Relaxed structures from a DFT study of P on Cl's site in free-standing monolayer BiOCl

They can include metastable forms and reference structures, such as a clean host or a free molecule. Learned potentials proposed many of the starting structures, and made any amorphous part.

A slab (Bi50Cl49O50P, charge -1, net moment 1 μB), relaxed in HSE06:
150
Lattice="19.2772 0 0 0 19.2772 0 0 0 21" pbc="T T F"
Cl 7.772 0.029 7.76
Cl 11.566 0.014 7.78
Cl 15.361 0.029 7.76
Cl 3.858 3.899 7.841
Cl 7.749 3.901 7.808
Cl 11.566 3.883 7.789
Cl 15.383 3.901 7.808
Cl 19.274 3.898 7.841
Cl 3.922 7.727 7.833
Cl 7.706 7.714 7.802
Cl 11.566 7.731 7.778
Cl 15.426 7.714 7.802
Cl 19.21 7.727 7.833
Cl 0.004 11.557 7.811
Cl 3.851 11.557 7.811
Cl 7.694 11.562 7.789
Cl 11.566 11.555 7.774
Cl 15.438 11.562 7.789
Cl 0.032 15.403 7.789
Cl 3.824 15.403 7.789
Cl 7.725 15.394 7.792
Cl 11.566 15.401 7.77
Cl 15.407 15.394 7.792
Cl 3.861 0.092 7.882
Cl 19.272 0.092 7.882
Bi 9.644 1.91 9.185
Bi 13.488 1.91 9.185
Bi 1.928 5.669 9.21
Bi 5.811 5.789 9.236
Bi 9.65 5.81 9.193
Bi 13.483 5.81 9.193
Bi 17.322 5.789 9.236
Bi 1.928 9.625 9.218
Bi 5.767 9.635 9.211
Bi 17.365 9.635 9.211
Bi 9.639 9.66 9.202
Bi 13.493 9.66 9.202
Bi 1.928 13.525 9.217
Bi 5.784 13.505 9.21
Bi 9.633 13.494 9.193
Bi 13.5 13.494 9.193
Bi 17.349 13.505 9.21
Bi 9.629 17.324 9.188
Bi 13.503 17.324 9.188
Bi 5.73 17.396 9.249
Bi 17.403 17.396 9.249
Bi 5.818 1.888 9.254
Bi 17.315 1.888 9.254
Bi 1.928 17.367 9.278
Bi 1.928 1.999 9.461
O 5.93 -0.001 10.419
O 17.203 -0.001 10.419
O 9.668 3.878 10.448
O 13.465 3.878 10.448
O 11.566 9.655 10.448
O 11.566 13.475 10.447
O 9.653 15.402 10.444
O 13.479 15.402 10.444
O 11.566 17.334 10.444
O 9.646 19.263 10.436
O 13.486 19.263 10.436
O 11.566 1.925 10.457
O 7.769 1.951 10.491
O 15.363 1.951 10.491
O 5.876 3.884 10.533
O 17.256 3.884 10.533
O 3.896 5.734 10.538
O 19.237 5.734 10.538
O 7.753 5.807 10.482
O 11.566 5.817 10.462
O 15.38 5.807 10.482
O 1.928 7.692 10.483
O 5.791 7.711 10.485
O 9.643 7.742 10.462
O 13.489 7.742 10.462
O 17.342 7.711 10.485
O 0.009 9.633 10.475
O 3.846 9.633 10.475
O 7.711 9.645 10.466
O 15.422 9.645 10.466
O 1.928 11.566 10.466
O 5.772 11.575 10.466
O 9.633 11.567 10.459
O 13.499 11.567 10.459
O 17.36 11.575 10.466
O -0.002 13.515 10.477
O 3.857 13.515 10.477
O 7.71 13.485 10.452
O 15.423 13.485 10.452
O 1.928 15.43 10.493
O 5.793 15.419 10.485
O 17.339 15.419 10.485
O 0.004 17.298 10.452
O 3.851 17.298 10.451
O 7.742 17.313 10.47
O 15.39 17.313 10.47
O 1.928 0.072 10.563
O 3.997 1.958 10.563
O 19.136 1.958 10.563
O 1.928 3.026 11.578
Bi 7.824 3.866 11.723
Bi 11.566 3.857 11.718
Bi 15.308 3.866 11.723
Bi 0.028 7.73 11.727
Bi 3.828 7.73 11.727
Bi 7.73 7.749 11.72
Bi 11.566 7.728 11.717
Bi 15.403 7.749 11.72
Bi 0.006 11.6 11.726
Bi 3.849 11.6 11.726
Bi 7.702 11.581 11.718
Bi 11.566 11.58 11.713
Bi 15.431 11.581 11.718
Bi 7.715 15.427 11.731
Bi 11.566 15.417 11.704
Bi 15.417 15.427 11.731
Bi 3.883 15.47 11.712
Bi 19.249 15.47 11.712
Bi 7.723 19.242 11.703
Bi 15.41 19.243 11.703
Bi 11.566 19.264 11.695
Bi 4.121 3.95 11.905
Bi 19.011 3.95 11.905
Bi 0.123 0.238 11.988
Bi 3.732 0.238 11.988
P 1.928 2.043 13.012
Cl 9.697 1.949 13.141
Cl 13.435 1.949 13.141
Cl 9.675 5.807 13.15
Cl 13.457 5.807 13.15
Cl 1.928 9.626 13.144
Cl 5.781 9.642 13.138
Cl 9.636 9.647 13.14
Cl 13.497 9.647 13.14
Cl 17.351 9.642 13.138
Cl 1.928 13.451 13.147
Cl 5.798 13.467 13.14
Cl 9.651 13.468 13.132
Cl 13.482 13.468 13.132
Cl 17.335 13.467 13.14
Cl 9.676 17.317 13.129
Cl 13.456 17.317 13.129
Cl 5.863 1.91 13.238
Cl 17.27 1.909 13.238
Cl 1.928 5.819 13.17
Cl 5.833 5.794 13.24
Cl 17.3 5.794 13.24
Cl 5.895 17.276 13.162
Cl 17.238 17.276 13.162
Cl 1.928 17.491 13.225

A slab (Bi50Cl49O50P), relaxed in HSE06:
150
Lattice="19.2772 0 0 0 19.2772 0 0 0 21" pbc="T T F"
Cl 19.272 19.272 7.407
Cl 3.803 0.009 7.603
Cl 11.497 0.018 7.636
Cl 0.01 3.8 7.602
Cl 15.392 3.87 7.61
Cl 11.559 7.679 7.642
Cl 15.462 7.669 7.633
Cl 0.018 11.496 7.636
Cl 15.435 11.521 7.617
Cl 7.68 11.558 7.641
Cl 11.57 11.569 7.623
Cl 3.87 15.392 7.609
Cl 11.521 15.435 7.617
Cl 15.393 15.393 7.584
Cl 19.255 15.354 7.573
Cl 7.671 15.462 7.633
Cl 15.354 19.254 7.574
Cl 7.639 0.076 7.716
Cl 11.513 3.846 7.669
Cl 0.076 7.637 7.717
Cl 7.687 7.687 7.741
Cl 3.846 11.512 7.669
Cl 3.919 3.918 7.778
Cl 7.615 3.855 7.79
Cl 3.855 7.614 7.79
Bi 1.664 1.665 8.681
Bi 13.435 1.903 9.01
Bi 17.232 1.914 8.953
Bi 13.488 5.783 9.019
Bi 17.35 5.803 9.019
Bi 13.49 9.645 9.027
Bi 17.355 9.622 9.041
Bi 1.903 13.436 9.009
Bi 17.328 13.45 9.003
Bi 5.783 13.487 9.018
Bi 9.645 13.49 9.027
Bi 13.481 13.481 9.014
Bi 1.914 17.232 8.952
Bi 13.449 17.328 9.004
Bi 17.263 17.264 8.967
Bi 5.802 17.351 9.018
Bi 9.622 17.355 9.041
Bi 9.622 1.928 9.081
Bi 9.644 5.835 9.113
Bi 1.929 9.623 9.081
Bi 5.836 9.644 9.113
Bi 9.647 9.647 9.059
Bi 5.78 2.043 9.202
Bi 2.042 5.78 9.204
Bi 5.799 5.799 9.254
O 19.194 1.837 10.121
O 1.839 19.193 10.122
O 17.315 15.392 10.235
O 3.822 17.303 10.25
O 15.392 17.315 10.235
O 19.224 17.304 10.194
O 17.303 19.223 10.195
O 3.677 1.886 10.339
O 11.557 1.912 10.306
O 15.389 1.902 10.253
O 1.886 3.675 10.34
O 13.482 3.841 10.277
O 17.304 3.821 10.251
O 11.583 5.774 10.321
O 15.418 5.771 10.276
O 9.711 7.741 10.309
O 13.502 7.707 10.284
O 17.368 7.677 10.308
O 15.426 9.614 10.286
O 19.274 9.61 10.331
O 7.741 9.711 10.309
O 11.591 9.663 10.299
O 17.344 11.543 10.279
O 1.912 11.557 10.305
O 5.774 11.583 10.32
O 9.663 11.59 10.299
O 13.506 11.564 10.274
O 3.841 13.482 10.276
O 7.707 13.502 10.284
O 11.564 13.505 10.274
O 15.41 13.476 10.267
O 19.254 13.47 10.264
O 1.902 15.389 10.252
O 5.771 15.418 10.276
O 9.615 15.425 10.286
O 13.476 15.41 10.267
O 11.542 17.344 10.28
O 7.677 17.367 10.307
O 9.61 19.274 10.33
O 13.47 19.254 10.264
O 5.718 0.01 10.352
O 7.712 1.95 10.408
O 9.644 3.851 10.372
O 0.01 5.719 10.354
O 1.95 7.712 10.409
O 3.851 9.645 10.372
O 7.758 5.814 10.48
O 5.814 7.759 10.479
O 5.824 3.897 10.581
O 3.898 5.824 10.581
P 2.72 2.717 11.348
Bi 19.212 19.212 11.37
Bi 15.356 3.833 11.526
Bi 19.074 3.84 11.533
Bi 15.4 7.704 11.531
Bi 15.412 11.555 11.537
Bi 3.833 15.356 11.526
Bi 7.704 15.401 11.53
Bi 11.555 15.412 11.537
Bi 15.391 15.392 11.522
Bi 19.238 15.396 11.5
Bi 3.837 19.074 11.53
Bi 15.395 19.238 11.5
Bi 11.607 3.863 11.578
Bi 11.587 7.729 11.561
Bi 19.258 7.714 11.583
Bi 3.864 11.607 11.578
Bi 7.729 11.587 11.561
Bi 11.571 11.571 11.551
Bi 19.262 11.564 11.556
Bi 7.712 19.257 11.583
Bi 11.562 19.262 11.556
Bi 7.87 3.856 11.678
Bi 7.748 7.747 11.708
Bi 3.857 7.87 11.678
Bi 4.397 4.396 12.312
Cl 13.517 1.9 12.942
Cl 17.338 1.882 12.914
Cl 1.9 13.518 12.942
Cl 13.511 13.511 12.939
Cl 17.343 13.501 12.928
Cl 1.884 17.337 12.914
Cl 13.501 17.342 12.929
Cl 17.346 17.346 12.883
Cl 9.667 1.891 13.015
Cl 17.393 5.64 12.962
Cl 13.538 5.742 12.959
Cl 9.787 5.803 13.008
Cl 13.538 9.643 12.953
Cl 17.356 9.606 12.958
Cl 1.891 9.666 13.015
Cl 9.721 9.721 12.991
Cl 5.802 9.789 13.007
Cl 5.743 13.538 12.958
Cl 9.643 13.537 12.952
Cl 5.643 17.391 12.96
Cl 9.606 17.356 12.958
Cl 5.622 1.924 13.101
Cl 1.924 5.62 13.101
Cl 6.369 6.374 13.593

A slab (Bi50Cl49O50P, charge -2), relaxed in HSE06:
150
Lattice="19.2772 0 0 0 19.2772 0 0 0 21" pbc="T T F"
Cl 0.005 0.005 7.802
Cl 3.852 0.007 7.802
Cl 7.769 0.006 7.782
Cl 15.36 0.005 7.782
Cl 0.01 3.848 7.802
Cl 3.846 3.847 7.802
Cl 7.763 3.857 7.786
Cl 11.566 3.865 7.813
Cl 15.365 3.854 7.784
Cl 7.73 7.73 7.812
Cl 11.566 7.716 7.801
Cl 15.4 7.733 7.812
Cl 0.005 7.766 7.783
Cl 3.854 7.763 7.786
Cl 3.864 11.565 7.813
Cl 7.717 11.563 7.801
Cl 11.565 11.563 7.798
Cl 15.415 11.564 7.801
Cl 19.271 11.565 7.813
Cl 0.004 15.36 7.781
Cl 3.854 15.363 7.783
Cl 7.735 15.397 7.811
Cl 11.565 15.415 7.801
Cl 15.396 15.396 7.811
Cl 11.565 19.272 7.813
Bi 1.927 1.929 9.201
Bi 5.815 1.926 9.248
Bi 9.638 1.927 9.238
Bi 13.499 1.928 9.238
Bi 1.927 5.818 9.247
Bi 9.635 5.786 9.235
Bi 13.5 5.787 9.235
Bi 1.928 9.639 9.238
Bi 5.787 9.635 9.234
Bi 9.637 9.637 9.233
Bi 13.496 9.637 9.233
Bi 17.346 9.635 9.234
Bi 1.928 13.5 9.237
Bi 5.787 13.501 9.234
Bi 9.637 13.496 9.232
Bi 13.496 13.496 9.232
Bi 17.346 13.501 9.234
Bi 9.634 17.346 9.234
Bi 13.5 17.345 9.234
Bi 17.319 1.928 9.253
Bi 5.739 5.738 9.269
Bi 17.397 5.736 9.27
Bi 1.927 17.321 9.254
Bi 5.734 17.398 9.269
Bi 17.4 17.4 9.269
O 17.27 0.01 10.45
O 0.01 17.271 10.45
O 5.859 0.012 10.451
O 3.87 1.931 10.476
O 7.735 1.932 10.498
O 11.567 1.929 10.499
O 15.398 1.93 10.5
O 19.265 1.93 10.48
O 5.847 3.845 10.46
O 17.279 3.846 10.456
O 1.93 3.87 10.475
O 9.639 3.867 10.489
O 13.496 3.867 10.489
O 3.844 5.847 10.46
O 7.719 5.797 10.5
O 11.567 5.791 10.489
O 15.413 5.799 10.501
O 0.013 5.855 10.454
O 1.93 7.735 10.497
O 5.796 7.719 10.5
O 9.644 7.717 10.489
O 13.488 7.718 10.488
O 17.335 7.721 10.501
O 3.866 9.639 10.489
O 7.717 9.643 10.488
O 11.566 9.641 10.487
O 15.415 9.645 10.487
O 19.268 9.638 10.488
O 1.928 11.567 10.499
O 5.791 11.566 10.488
O 9.642 11.564 10.487
O 13.489 11.565 10.488
O 17.343 11.566 10.488
O 3.867 13.496 10.489
O 7.719 13.487 10.488
O 11.566 13.488 10.488
O 15.413 13.486 10.487
O 19.267 13.496 10.488
O 1.929 15.398 10.5
O 5.8 15.411 10.501
O 9.646 15.414 10.486
O 13.486 15.413 10.486
O 17.332 15.41 10.501
O 3.847 17.275 10.453
O 7.722 17.334 10.501
O 11.566 17.343 10.489
O 15.41 17.332 10.501
O 1.929 19.265 10.481
O 9.637 19.268 10.487
O 13.496 19.267 10.488
Bi 7.692 3.876 11.725
Bi 15.446 3.879 11.725
Bi 3.878 7.693 11.725
Bi 11.567 7.709 11.743
Bi 19.256 7.69 11.724
Bi 0.002 11.569 11.75
Bi 7.709 11.568 11.743
Bi 11.566 11.566 11.741
Bi 15.424 11.567 11.742
Bi 3.879 15.448 11.724
Bi 11.567 15.423 11.742
Bi 19.254 15.448 11.723
Bi 7.688 19.255 11.723
Bi 15.447 19.254 11.723
Bi 11.568 0.002 11.75
Bi 11.568 3.853 11.751
Bi 7.711 7.711 11.754
Bi 15.423 7.712 11.755
Bi 3.854 11.57 11.751
Bi 7.711 15.424 11.755
Bi 15.423 15.423 11.755
Bi 0.187 0.191 11.928
Bi 3.678 0.189 11.917
Bi 0.181 3.688 11.909
Bi 3.699 3.702 11.889
P 1.928 1.928 13.219
Cl 5.724 1.931 13.19
Cl 9.673 1.931 13.174
Cl 13.455 1.929 13.175
Cl 17.411 1.928 13.192
Cl 1.929 5.722 13.19
Cl 5.832 5.834 13.182
Cl 9.656 5.803 13.175
Cl 13.474 5.804 13.176
Cl 17.296 5.84 13.182
Cl 9.646 9.645 13.178
Cl 13.484 9.647 13.178
Cl 1.929 9.673 13.174
Cl 5.802 9.655 13.175
Cl 17.33 9.657 13.175
Cl 1.929 13.455 13.174
Cl 5.805 13.471 13.176
Cl 9.649 13.482 13.178
Cl 13.482 13.481 13.178
Cl 17.327 13.47 13.175
Cl 5.845 17.292 13.182
Cl 9.659 17.329 13.174
Cl 13.47 17.329 13.175
Cl 17.287 17.287 13.182
Cl 1.929 17.409 13.192

A slab (Bi50Cl49O50P, charge +2), relaxed in rev-vdW-DF2:
150
Lattice="19.3842 0 0 0 19.3842 0 0 0 21" pbc="T T F"
Cl 19.382 -0.001 7.439
Cl 3.848 0.045 7.648
Cl 11.555 0.023 7.646
Cl 0.043 3.847 7.647
Cl 15.491 3.886 7.623
Cl 11.623 7.724 7.644
Cl 15.558 7.711 7.643
Cl 0.025 11.555 7.646
Cl 7.725 11.623 7.644
Cl 11.63 11.629 7.625
Cl 15.527 11.584 7.626
Cl 3.886 15.492 7.623
Cl 11.584 15.525 7.626
Cl 15.48 15.479 7.593
Cl 19.371 15.452 7.589
Cl 7.711 15.558 7.642
Cl 15.452 19.369 7.588
Cl 7.645 0.115 7.733
Cl 11.573 3.867 7.676
Cl 0.117 7.644 7.734
Cl 7.71 7.709 7.746
Cl 3.867 11.574 7.676
Cl 3.907 3.907 7.827
Cl 7.638 3.864 7.803
Cl 3.865 7.637 7.804
Bi 1.7 1.699 8.696
Bi 17.332 1.918 8.947
Bi 1.917 17.332 8.948
Bi 13.513 1.915 8.993
Bi 13.563 5.816 9
Bi 17.449 5.827 9.012
Bi 9.707 9.707 9.026
Bi 13.569 9.696 9.002
Bi 17.453 9.673 9.029
Bi 1.915 13.513 8.993
Bi 17.425 13.523 8.985
Bi 5.815 13.563 9
Bi 9.696 13.569 9.002
Bi 13.557 13.557 8.991
Bi 5.828 17.449 9.012
Bi 13.524 17.425 8.985
Bi 17.362 17.363 8.953
Bi 9.674 17.452 9.029
Bi 9.674 1.941 9.071
Bi 9.699 5.859 9.087
Bi 1.941 9.673 9.072
Bi 5.858 9.699 9.087
Bi 5.815 2.042 9.218
Bi 2.041 5.814 9.22
Bi 5.826 5.827 9.246
O 19.31 1.859 10.171
O 17.413 15.477 10.248
O 15.477 17.413 10.248
O 19.334 17.4 10.212
O 1.86 19.309 10.171
O 17.4 19.334 10.213
O 9.659 0.001 10.346
O 11.62 1.926 10.321
O 15.475 1.913 10.268
O 17.396 3.843 10.269
O 13.557 3.863 10.284
O 11.649 5.809 10.325
O 15.505 5.804 10.291
O 17.469 7.718 10.326
O 9.755 7.78 10.312
O 13.579 7.75 10.289
O 0.001 9.659 10.347
O 11.651 9.712 10.296
O 15.517 9.667 10.293
O 7.78 9.755 10.312
O 1.926 11.62 10.321
O 5.809 11.649 10.325
O 13.579 11.625 10.279
O 17.444 11.603 10.29
O 9.713 11.65 10.296
O 15.498 13.549 10.273
O 19.363 13.542 10.276
O 3.863 13.557 10.283
O 7.751 13.579 10.288
O 11.625 13.578 10.278
O 1.913 15.475 10.268
O 5.804 15.505 10.29
O 9.668 15.516 10.292
O 13.55 15.497 10.273
O 3.844 17.396 10.269
O 11.603 17.443 10.289
O 7.718 17.469 10.325
O 13.542 19.362 10.275
O 5.752 0.013 10.38
O 3.673 1.887 10.39
O 7.754 1.969 10.438
O 1.886 3.674 10.39
O 9.702 3.879 10.381
O 0.013 5.752 10.381
O 1.969 7.753 10.439
O 3.88 9.702 10.381
O 7.798 5.839 10.477
O 5.839 7.798 10.477
O 5.844 3.929 10.633
O 3.931 5.843 10.634
P 2.729 2.729 11.432
Bi 19.318 19.319 11.431
Bi 19.344 15.477 11.544
Bi 15.476 19.344 11.544
Bi 19.172 3.846 11.591
Bi 11.673 3.885 11.617
Bi 15.44 3.856 11.571
Bi 15.49 7.745 11.574
Bi 11.656 7.772 11.593
Bi 19.365 7.755 11.641
Bi 11.637 11.637 11.581
Bi 15.497 11.619 11.574
Bi 19.37 11.627 11.598
Bi 3.885 11.672 11.618
Bi 7.772 11.656 11.593
Bi 3.856 15.44 11.57
Bi 7.745 15.49 11.574
Bi 11.619 15.497 11.574
Bi 15.479 15.479 11.559
Bi 3.847 19.172 11.591
Bi 7.755 19.365 11.641
Bi 11.627 19.37 11.597
Bi 7.92 3.894 11.734
Bi 7.813 7.814 11.715
Bi 3.894 7.919 11.735
Bi 4.436 4.432 12.385
Cl 17.419 1.892 12.937
Cl 13.579 13.579 12.943
Cl 17.435 13.571 12.939
Cl 1.894 17.42 12.937
Cl 13.57 17.434 12.938
Cl 17.436 17.435 12.9
Cl 9.723 1.908 13.034
Cl 13.588 1.911 12.957
Cl 17.469 5.694 12.985
Cl 9.841 5.84 13.023
Cl 13.61 5.785 12.971
Cl 1.909 9.724 13.034
Cl 13.605 9.697 12.956
Cl 17.449 9.663 12.97
Cl 5.839 9.843 13.023
Cl 9.765 9.765 12.996
Cl 1.912 13.588 12.958
Cl 5.785 13.61 12.971
Cl 9.697 13.605 12.955
Cl 9.663 17.448 12.97
Cl 5.696 17.469 12.985
Cl 5.675 1.921 13.106
Cl 1.925 5.674 13.107
Cl 6.384 6.393 13.561

A slab (Bi50Cl49O50P, charge +1, net moment 1 μB), relaxed in r2SCAN+rVV10:
150
Lattice="19.2536 0 0 0 19.2536 0 0 0 21" pbc="T T F"
Cl 19.245 19.245 7.441
Cl 3.82 0.03 7.639
Cl 0.031 3.819 7.639
Cl 15.38 3.862 7.627
Cl 15.443 7.661 7.648
Cl 15.418 11.508 7.632
Cl 11.553 11.552 7.634
Cl 19.235 15.345 7.593
Cl 3.863 15.38 7.627
Cl 7.662 15.443 7.648
Cl 11.508 15.418 7.632
Cl 15.377 15.377 7.6
Cl 15.345 19.235 7.593
Cl 11.482 0.02 7.651
Cl 7.611 0.095 7.735
Cl 11.497 3.844 7.683
Cl 0.095 7.61 7.735
Cl 11.543 7.671 7.652
Cl 0.02 11.482 7.651
Cl 3.844 11.497 7.682
Cl 7.671 11.543 7.652
Cl 7.599 3.845 7.802
Cl 3.881 3.88 7.811
Cl 3.845 7.598 7.802
Cl 7.665 7.665 7.751
Bi 1.683 1.684 8.688
Bi 13.421 1.903 9.003
Bi 17.214 1.906 8.952
Bi 13.469 5.776 9.01
Bi 17.328 5.789 9.017
Bi 9.639 9.639 9.04
Bi 13.477 9.63 9.014
Bi 17.335 9.608 9.036
Bi 1.903 13.421 9.002
Bi 17.308 13.434 8.994
Bi 5.777 13.469 9.009
Bi 9.63 13.477 9.014
Bi 13.466 13.466 9.002
Bi 1.906 17.214 8.952
Bi 17.249 17.249 8.962
Bi 5.789 17.328 9.017
Bi 9.608 17.335 9.036
Bi 13.434 17.308 8.995
Bi 9.607 1.926 9.078
Bi 9.631 5.819 9.098
Bi 1.927 9.607 9.078
Bi 5.819 9.631 9.098
Bi 5.773 2.027 9.207
Bi 2.027 5.773 9.207
Bi 5.79 5.79 9.245
O 19.178 1.847 10.143
O 1.848 19.178 10.144
O 17.298 15.376 10.238
O 15.376 17.297 10.239
O 19.206 17.288 10.205
O 17.288 19.206 10.205
O 9.596 -0.001 10.334
O 11.542 1.913 10.31
O 15.371 1.9 10.256
O 13.464 3.836 10.277
O 17.28 3.816 10.258
O 11.568 5.768 10.319
O 15.399 5.763 10.28
O 9.692 7.728 10.305
O 13.486 7.697 10.283
O 17.348 7.666 10.313
O -0.001 9.596 10.334
O 11.573 9.648 10.292
O 15.409 9.602 10.286
O 7.728 9.692 10.305
O 1.913 11.542 10.31
O 13.488 11.549 10.272
O 17.325 11.527 10.28
O 5.768 11.568 10.318
O 9.648 11.573 10.292
O 3.836 13.464 10.277
O 7.698 13.486 10.283
O 11.549 13.488 10.272
O 15.394 13.46 10.266
O 19.232 13.451 10.267
O 1.9 15.371 10.256
O 5.764 15.399 10.28
O 9.603 15.409 10.286
O 13.461 15.393 10.266
O 3.816 17.28 10.257
O 7.667 17.348 10.313
O 11.527 17.324 10.28
O 13.451 19.232 10.267
O 5.711 0.009 10.362
O 3.662 1.876 10.36
O 7.701 1.952 10.418
O 1.877 3.661 10.359
O 9.632 3.85 10.373
O 0.01 5.71 10.363
O 1.952 7.701 10.418
O 3.85 9.632 10.373
O 7.743 5.801 10.469
O 5.801 7.743 10.469
O 5.805 3.896 10.599
O 3.896 5.805 10.599
P 2.711 2.71 11.383
Bi 19.196 19.196 11.399
Bi 15.336 3.829 11.542
Bi 15.386 7.693 11.546
Bi 15.393 11.541 11.548
Bi 3.83 15.337 11.541
Bi 7.693 15.386 11.546
Bi 11.541 15.393 11.548
Bi 15.376 15.376 11.532
Bi 19.215 15.375 11.517
Bi 15.375 19.215 11.517
Bi 19.05 3.822 11.553
Bi 11.591 3.857 11.59
Bi 11.576 7.72 11.569
Bi 19.236 7.7 11.607
Bi 19.239 11.548 11.569
Bi 3.858 11.591 11.59
Bi 7.72 11.576 11.568
Bi 11.559 11.559 11.557
Bi 3.821 19.05 11.552
Bi 7.699 19.236 11.607
Bi 11.548 19.238 11.569
Bi 7.856 3.861 11.699
Bi 7.753 7.753 11.697
Bi 3.862 7.857 11.699
Bi 4.399 4.398 12.33
Cl 13.497 1.896 12.934
Cl 17.299 1.88 12.909
Cl 13.515 5.744 12.948
Cl 13.515 9.632 12.936
Cl 17.33 9.598 12.946
Cl 1.896 13.497 12.933
Cl 5.744 13.515 12.947
Cl 9.633 13.514 12.936
Cl 13.491 13.491 12.923
Cl 17.319 13.482 12.917
Cl 1.88 17.299 12.909
Cl 9.599 17.33 12.946
Cl 13.482 17.319 12.917
Cl 17.327 17.327 12.875
Cl 9.655 1.892 13.006
Cl 17.356 5.652 12.954
Cl 9.768 5.801 12.995
Cl 1.892 9.654 13.006
Cl 9.702 9.702 12.975
Cl 5.801 9.768 12.995
Cl 5.653 17.355 12.954
Cl 5.644 1.905 13.072
Cl 1.905 5.642 13.072
Cl 6.354 6.356 13.559

A slab (Bi50Cl49O50P, charge +1, net moment 1 μB), relaxed in rev-vdW-DF2:
150
Lattice="19.3842 0 0 0 19.3842 0 0 0 21" pbc="T T F"
Cl 7.751 3.914 7.803
Cl 11.63 3.888 7.779
Cl 15.507 3.913 7.804
Cl 0.09 7.686 7.812
Cl 3.784 7.685 7.812
Cl 7.706 7.748 7.815
Cl 15.55 7.749 7.815
Cl 11.63 7.786 7.782
Cl 0.02 11.643 7.844
Cl 3.857 11.643 7.844
Cl 7.705 11.625 7.824
Cl 11.63 11.626 7.8
Cl 15.555 11.626 7.825
Cl 7.725 15.497 7.82
Cl 11.63 15.477 7.794
Cl 15.535 15.497 7.82
Cl 7.758 19.367 7.799
Cl 11.63 19.37 7.778
Cl 15.502 19.365 7.8
Cl 0.094 0.114 7.886
Cl 3.78 0.114 7.885
Cl 0.049 3.861 7.943
Cl 3.824 3.861 7.944
Cl 0.037 15.539 7.859
Cl 3.839 15.539 7.859
Bi 9.705 1.922 9.149
Bi 13.556 1.922 9.15
Bi 5.848 1.929 9.215
Bi 17.413 1.93 9.215
Bi 5.826 5.8 9.221
Bi 9.697 5.843 9.153
Bi 13.567 5.843 9.153
Bi 17.44 5.798 9.222
Bi 1.939 5.996 9.151
Bi 5.807 9.704 9.236
Bi 9.689 9.706 9.18
Bi 13.573 9.705 9.18
Bi 17.455 9.703 9.237
Bi 1.938 9.778 9.243
Bi 5.804 13.574 9.228
Bi 9.686 13.558 9.191
Bi 13.575 13.558 9.192
Bi 17.456 13.574 9.228
Bi 5.827 17.436 9.239
Bi 9.696 17.418 9.17
Bi 13.564 17.418 9.17
Bi 17.432 17.435 9.239
Bi 1.939 1.854 9.329
Bi 1.938 13.602 9.255
Bi 1.938 17.44 9.286
O 11.63 1.934 10.441
O 9.717 3.888 10.426
O 13.544 3.887 10.426
O 11.63 5.84 10.446
O 11.63 9.708 10.449
O 9.709 19.367 10.435
O 13.55 19.367 10.436
O 4.019 1.943 10.542
O 7.804 1.937 10.481
O 15.456 1.936 10.482
O 19.241 1.943 10.544
O 5.918 3.892 10.508
O 17.342 3.891 10.508
O 0.062 5.739 10.531
O 3.812 5.738 10.533
O 7.784 5.835 10.469
O 15.476 5.835 10.47
O 5.783 7.723 10.501
O 17.476 7.724 10.501
O 1.938 7.78 10.486
O 9.693 7.778 10.458
O 13.568 7.778 10.458
O 0.009 9.696 10.522
O 3.867 9.696 10.522
O 7.731 9.689 10.478
O 15.529 9.689 10.478
O 5.803 11.631 10.502
O 9.676 11.623 10.478
O 13.584 11.624 10.478
O 17.458 11.631 10.503
O 1.938 11.652 10.531
O 11.63 13.548 10.462
O -0.001 13.588 10.534
O 3.878 13.588 10.534
O 7.744 13.566 10.49
O 15.516 13.566 10.49
O 1.938 15.527 10.548
O 5.813 15.521 10.513
O 9.695 15.486 10.47
O 13.565 15.486 10.47
O 17.447 15.52 10.514
O 7.775 17.421 10.476
O 11.63 17.419 10.455
O 15.485 17.42 10.476
O 3.883 17.468 10.532
O 19.377 17.468 10.533
O 5.88 19.373 10.493
O 17.381 19.372 10.495
O 1.938 0.046 10.602
O 1.938 3.151 11.474
Bi 7.871 3.878 11.749
Bi 11.631 3.885 11.718
Bi 15.391 3.878 11.749
Bi 11.632 7.764 11.735
Bi 11.63 15.495 11.749
Bi 11.63 19.372 11.726
Bi 3.95 0.041 11.841
Bi 19.307 0.037 11.839
Bi 0.011 7.735 11.8
Bi 3.868 7.738 11.799
Bi 7.773 7.76 11.752
Bi 15.491 7.759 11.752
Bi 3.886 11.639 11.815
Bi 7.758 11.633 11.777
Bi 11.631 11.625 11.753
Bi 15.503 11.632 11.777
Bi 19.375 11.638 11.815
Bi 3.892 15.527 11.818
Bi 7.774 15.5 11.776
Bi 15.485 15.499 11.776
Bi 19.368 15.525 11.819
Bi 7.806 19.373 11.753
Bi 15.453 19.373 11.754
Bi 4.152 3.885 11.93
Bi 19.11 3.88 11.933
P 1.937 2.162 12.881
Cl 9.74 1.944 13.132
Cl 13.519 1.943 13.132
Cl 9.719 5.831 13.137
Cl 13.539 5.831 13.137
Cl 9.687 9.692 13.138
Cl 13.572 9.693 13.138
Cl 9.692 13.552 13.147
Cl 13.568 13.552 13.147
Cl 9.716 17.431 13.139
Cl 13.544 17.431 13.139
Cl 5.966 1.922 13.22
Cl 17.291 1.923 13.222
Cl 1.935 5.827 13.202
Cl 5.868 5.83 13.217
Cl 17.39 5.831 13.216
Cl 1.938 9.675 13.17
Cl 5.804 9.677 13.159
Cl 17.456 9.678 13.159
Cl 1.938 13.582 13.189
Cl 5.824 13.569 13.172
Cl 17.437 13.57 13.173
Cl 1.939 17.52 13.2
Cl 5.861 17.45 13.182
Cl 17.401 17.451 13.183
